First-principles data

Ca2NbTiO6 (P4/mmm) by SevenNet-l3i5 (machine-learned potential) → enthalpy of formation -2.86 eV per atom
Sn3Si5 (P-43m) by WC → enthalpy of formation 0.14 eV per atom
In4GaP5 (Imm2) by r2SCAN → enthalpy of formation -0.39 eV per atom
Pb2SO (Pmc21) by rVV10 → enthalpy of formation -0.82 eV per atom
YAuZn4 (P6/mmm, #191) by PBE → enthalpy of formation -0.35 eV per atom
BaSrZrSnO6 (I-4, #82) by PBEsol → enthalpy of formation -2.90 eV per atom
ordered Sn0.25Ge0.125Si0.625 (Pm, #6) by LDA → enthalpy of formation 0.09 eV per atom
hexagonal WO3 (P6/mmm) by PBEsol → enthalpy of formation -2.18 eV per atom; vs experimental value: WO3 (P21/c): formation enthalpy -201.45 kcal/mol (298 K, yellow form)
Sr2TiNbO6 (Fm-3m, #225) by SevenNet-0 (machine-learned potential) → enthalpy of formation -2.99 eV per atom
LiGaTe2 (R3m) by r2SCAN (remark: doubtful: it includes the strain energy of another functional's geometry) → enthalpy of formation -0.64 eV per atom
Ca2Ge2Se3Te3 (Cm) by PW91 (remark: doubtful: it includes the strain energy of another functional's geometry) → enthalpy of formation -0.68 eV per atom
W2Mo2SeS3Te4, two-dimensional structure by PBE → enthalpy of formation -0.42 eV per atom